Calculated properties

[PET-OMAD-S (machine-learned potential)] cubic In₂PdLi (space group Fm-3m) (remark: without LO-TO splitting): maximum zone-center phonon frequency (no LO-TO splitting) = 309 1/cm
[DFT-PBEsol] trigonal GaCaGeH (space group P3m1): elastic stiffness constant C33 = 70.93 GPa, elastic stiffness constant C44 = 39.53 GPa, Poisson's ratio (Hill) = 0.195, vL (polycrystal) = 5.039 km s⁻¹, isotropic aggregate VS = 3.103 km s⁻¹, θD from the mean sound velocity = 396.6 K